Calculated properties

Crystal	System	Theory	Remark	Result
the gas-phase protolysis MoCl3I + HI → MoCl2I2 + HCl	-	PW6B95-D3(BJ)//ωB97X-D3(BJ)	the same calculation in ωB97M-V missed its lab check on transition metals' reaction enthalpies	ΔrH(298 K) -10.7 kJ/mol
the gas-phase protolysis SiCl2(CH3)(N(CH3)2) + HCl → SiCl3N(CH3)2 + CH4	-	PBE0-D3(BJ)//ωB97X-D3(BJ)	-	ΔrH(298 K) -81.0 kJ/mol
protonolysis reaction W(CH₃O)₃Cl₂(g) + CH₃OH(g) → W(CH₃O)₄Cl(g) + HCl(g)	-	PW6B95-D3(BJ)//ωB97X-D3(BJ)	the same calculation in ωB97M-V missed its lab check on transition metals' reaction enthalpies; strong spin-orbit coupling is left out	ΔrH(298 K) 21.8 kJ/mol
ligand redistribution InF₃(g) + Ga(CH₃)₃(g) → In(CH₃)F₂(g) + Ga(CH₃)₂F(g)	-	PBE0-D3(BJ)//ωB97X-D3(BJ)	not checked against measurements	ΔrH(298 K) -98.8 kJ/mol
gas-phase oxidative addition IrCp + CH3OH → IrH(CH3O)Cp	-	PW6B95-D3(BJ)//ωB97X-D3(BJ)	the same calculation in ωB97M-V missed its lab check on transition metals' reaction enthalpies; strong spin-orbit coupling is left out	ΔrH(298 K) -269.6 kJ/mol
gas-phase ligand exchange AlH(CH3CH(CH3)O)(CH3) + SiH4 → AlH2(CH3CH(CH3)O) + SiH3CH3	-	ωB97M-V//ωB97X-D3(BJ)	not checked against measurements	ΔrH(298 K) 6.7 kJ/mol; Gibbs free energy of reaction at 100 °C and 1 bar 2.5 kJ/mol; Gibbs free energy of reaction at 200 °C and 1 bar 0.6 kJ/mol; Gibbs free energy of reaction at 300 °C and 1 bar -1.5 kJ/mol; Gibbs free energy of reaction at 400 °C and 1 bar -3.7 kJ/mol
ligand redistribution ZrH₂Cl₂(g) + AlH₃(g) → ZrH₃Cl(g) + AlH₂Cl(g)	-	ωB97M-V//ωB97X-D3(BJ)	not checked against measurements	ΔrH(298 K) 53.1 kJ/mol; Gibbs free energy of reaction at 100 °C and 1 bar 49.7 kJ/mol; Gibbs free energy of reaction at 200 °C and 1 bar 48.6 kJ/mol; Gibbs free energy of reaction at 300 °C and 1 bar 47.4 kJ/mol; Gibbs free energy of reaction at 400 °C and 1 bar 46.1 kJ/mol
the gas-phase oxidative addition Ru(cod)(CO)2 + HCl → RuH(cod)Cl(CO)2	cod: 1,5-cyclooctadiene	r2SCAN-D4//ωB97X-D3(BJ)	the same calculation in ωB97M-V missed its lab check on transition metals' reaction enthalpies	ΔrH(298 K) -129.1 kJ/mol
gas-phase silylation reaction SnCl₂ + Si₂Cl₆ → Sn(SiCl₃)Cl + SiCl₄	-	r2SCAN-D4//ωB97X-D3(BJ)	not checked against measurements	ΔrH(298 K) 40.8 kJ/mol
the gas-phase protolysis Si(CH3)2(NH2)2 + NH3 → Si(CH3)(NH2)3 + CH4	-	CCSD(T)//ωB97X-D3(BJ)	-	ΔrH(298 K) -69.9 kJ/mol
the gas-phase protolysis TiCpCl3 + HI → TiCl3I + CpH	-	ωB97M-V//ωB97X-D3(BJ)	this method missed its lab check on transition metals' reaction enthalpies	ΔrH(298 K) 49.1 kJ/mol; Gibbs free energy of reaction at 100 °C and 1 bar 41.7 kJ/mol; Gibbs free energy of reaction at 200 °C and 1 bar 40.1 kJ/mol; Gibbs free energy of reaction at 300 °C and 1 bar 38.7 kJ/mol; Gibbs free energy of reaction at 400 °C and 1 bar 37.5 kJ/mol
the gas-phase ligand exchange PtF6 + BCl3 → PtClF5 + BCl2F	-	PBE0-D3(BJ)//ωB97X-D3(BJ)	not checked against measurements; strong spin-orbit coupling is left out	ΔrH(298 K) -137.6 kJ/mol
the gas-phase protolysis Al(C2H5)2(CH3O) + CH3OH → Al(C2H5)(CH3O)2 + C2H6	-	ωB97M-V//ωB97X-D3(BJ)	-	ΔrH(298 K) -146.5 kJ/mol; Gibbs free energy of reaction at 100 °C and 1 bar -140.8 kJ/mol; Gibbs free energy of reaction at 200 °C and 1 bar -139.0 kJ/mol; Gibbs free energy of reaction at 300 °C and 1 bar -137.0 kJ/mol; Gibbs free energy of reaction at 400 °C and 1 bar -134.9 kJ/mol
ligand redistribution Ti(CH₃)Cl₃(g) + SiH(CH₃)₃(g) → TiHCl₃(g) + Si(CH₃)₄(g)	-	PBE0-D3(BJ)//ωB97X-D3(BJ)	not checked against measurements	ΔrH(298 K) 16.4 kJ/mol
gas-phase ligand exchange MgCp2 + Al(CH3)3 → Mg(CH3)Cp + Al(CH3)2Cp	-	PBE0-D3(BJ)//ωB97X-D3(BJ)	not checked against measurements	ΔrH(298 K) 76.2 kJ/mol
Rh(hfac)(CO)₂(g) + H₂O₂(g) → Rh(OOH)(CO)₂(g) + Hhfac(g)	Hhfac: hexafluoroacetylacetone (enol), hfac: hexafluoroacetylacetonate	r2SCAN-D4//ωB97X-D3(BJ)	the same calculation in ωB97M-V missed its lab check on transition metals' reaction enthalpies	ΔrH(298 K) 86.7 kJ/mol